Crystal, Space group, System, Theory, Remark, Result, measured
NiAs-type CrSb, P63/mmc, "+2% uniaxial strain along [11-20], other dimensions held", r2SCAN meta-GGA, -, "near-Fermi-level density of states (DOS, window half-width ≈ 0.2 eV) 0.426 states/eV per atom; ⟨vF⟩ 5.034 10⁵ m/s; near-EF spin polarization 71.44 %; largest local spin magnetic moment μ_spin 3.368 Bohr magnetons", "unstrained CrSb (B8_1 (NiAs type), P63/mmc): ordered moment 2.7 μB (for Cr, given as 2S, below Neel point, neutron diffraction)"
CuAsF₄, "R-3m, No. 166", -, HSE03, -, calculated lowest direct bandgap 1.854 eV, -
ZnMnTe₂, "Pmmm, No. 47", -, TPSS, doubtful: it includes the strain energy of another functional's geometry, formation energy from the elements -0.14 eV per atom, -
MnP-type palladium monosilicide, "Pnma, No. 62", at 1.5 GPa, DFT (PBEsol), "doubtful: the k-mesh, or the interpolation on it, may be too coarse", "near-Fermi-level density of states (DOS, window half-width ≈ 0.2 eV) 0.276 states/eV per atom", -